First-principles data

Formula & Space group & Case & Theory & Remark & Result \\
\hline
ordered Hf$_{0.5}$Ti$_{0.5}$Ir$_3$ & #225 & - & r²SCAN+rVV10 & - & density of states within about 0.4 eV of the Fermi energy 0.702 states/eV per atom; ΔE$_{mix}$ vs. Pm$\bar{3}$m TiIr$_3$ and Pm$\bar{3}$m HfIr$_3$ 15.20 meV atom⁻¹ \\
Ti$_2$Rh$_2$Co$_3$Ni & #69 & -1.2% uniaxial strain along [001] & r2SCAN & - & lowest ω$_{opt}$(Γ) (< 0 if imaginary) 113.6 1/cm \\
Hf$_4$ZrS$_5$Se$_5$ & #156 & - & LDA & doubtful: the gap is so narrow that the bands may be inverted & harmonic average of the effective mass of holes over crystal directions 0.242 m₀ \\
Ta3Cr & P4/mmm & - & LDA & without LO-TO splitting & maximum zone-center phonon frequency (no LO-TO splitting) 269 1/cm \\
Zr$_2$Ta$_2$SiGe & #63 & - & GAM & - & heat of formation -0.7 eV per atom \\
CoPd$_5$ & #189 & +0.75% biaxial strain in the (10-10) plane & LDA & - & density of states within about 0.2 eV of the Fermi energy 1.475 states/eV per atom; spin polarization near the Fermi level -67.32 %; largest atomic spin magnetic moment 2.105 μB \\
ScHfZnCd & #99 & on the lattice of ScHfZnIn & HISS & - & density of states within about 0.2 eV of the Fermi energy 0.473 states/eV per atom; average Fermi velocity 4.864 10⁵ m/s \\
Nb$_2$Ru$_3$Al & #65 & - & SevenNet-l3i5 (machine-learned potential) & doubtful: it relaxed to a cell whose proportions differ from the given one's by over 8% & average volume per atom 15 A^3/atom \\
AlTe & R-3m & -1.5% biaxial strain in the (0001) plane & r²SCAN+rVV10 & - & calculated bandgap 1.2 eV \\
Mo$_4$MgGeC$_2$ & #187 & - & LDA & - & heat of formation -0.1 eV per atom \\
Hg3CdSSe3 & R3m & - & PBEsol & - & density of states within about 0.2 eV of the Fermi energy 0.445 states/eV per atom \\
Ca2CdBi2 & Cmc21 & - & r2SCAN & - & electron effective mass 0.05 m₀ \\